DFT results

With r2SCAN+U, we obtain for HfTi3O5 in Pm a calculated Eg^dir of 0.51 eV.
With r2SCAN+U+rVV10, we obtain for CrVF7 in C2221 a largest atomic magnetic moment of 2.39 μB, a magnetisation μ0M of 0.00 T and an energy advantage of parallel spin alignment over the best alternative arrangement of -8 meV per magnetic atom.
With rev-vdW-DF2, we obtain for PdSiS3 in Pbam (no spin) a ΔHf of -0.6 eV atom⁻¹.
Calculations on NiPt5Sb in P4/mmm with r²SCAN yield a ΔHf of -0.2 eV atom⁻¹.